Calculated properties

Formula; Space group; Method; Result
Au7Sb3; Immm; DFT-r2SCAN; "nearest neighbours (Au–Sb) 2.76 Å; nearest neighbours (Au–Au) 2.78 Å"
AgAu4; Immm; DFT-r2SCAN; "nearest neighbours (Au–Au) 2.88 Å; nearest neighbours (Ag–Ag) 2.90 Å"